LiAlAsCl7 (space group P6_3mc); r2SCAN+D4; ρ_calc: 1.87 g/cm3
Mn6Co13Ga4Al9 (space group R-3m); DFT-r2SCAN; ρ_calc: 6.92 g/cm3; cohesive energy (E_coh): 4.20 eV/atom; total DOS at the Fermi energy: 0.26 per eV per atom
La3Al (space group P4/mmm); DFT-PBE; net magnetization: 0.00 μB per atom
Cu2MgBr4 (space group I-42m); r2SCAN+rVV10; formation energy: -0.86 eV/atom
Ag4Fe3O7 (space group R-3); r2SCAN+U (remark: the magnetic order is undecided); net magnetization: 0.07 μB per atom
Ba3B2N4 (space group C2/m); DFT-PBE; formation energy: -0.97 eV/atom
ScFe4Al8 (space group I4/mmm); DFT-r2SCAN; average volume per atom: 14.2 Å^3/atom
Ag2ZrCl6 (space group P-31c); r2SCAN+rVV10; net magnetization: 0.00 μB per atom